MoI4/CH3CH(CH3)OH thermal ALD process for Mo on Mo(110), doses: 10 Pa for 2 s then 100 Pa for 10 s, with 5 s purges by a mean-field microkinetic model on rev-vdW-DF2 (worse than guessing on published processes) (remark: this model missed its lab check; by-products leave only because the model's crowding weakens their binding; unlimited, CVD-like growth from an endless supply of gas; the outcome rests on a by-product's vapour pressure, which is very unsure) -> net Mo deposition per ALD cycle at 400 °C 85 atoms/nm²
MoBr4/SiCl4/H2 thermal ALD of Mo3Si (dosed in that order) on Si-terminated Mo3Si(110), doses: 10 Pa for 2 s then 100 Pa for 10 s then 100 Pa for 10 s, with 5 s purges by a mean-field microkinetic model on RPBE//rev-vdW-DF2 (worse than guessing on published processes) (remark: this model missed its lab check; growth from the precursor alone may be false; no growth of Mo3Si; that may be false, as this functional puts deposition too far uphill; not yet steady) -> net Mo deposition per ALD cycle at 200 °C 0.092 atoms/nm², net Si deposition per ALD cycle at 200 °C 0.00 atoms/nm²
three-pulse thermal ALD process for MoSi2 with MoF6 first, SiCl4 second and H2 third on Si-terminated tetragonal MoSi2(112), doses: 10 Pa for 2 s then 100 Pa for 10 s then 100 Pa for 10 s, with 5 s purges by a mean-field microkinetic model on optB88-vdW//rev-vdW-DF2 (worse than guessing on published processes) (remark: this model missed its lab check; saturation is unsure, as dense layers rebuild the surface; no growth of MoSi2; that may be false, as this functional puts deposition too far uphill; not yet steady) -> net Mo deposition per ALD cycle at 100 °C 0.00 atoms/nm², net Si deposition per ALD cycle at 100 °C -0.0080 atoms/nm²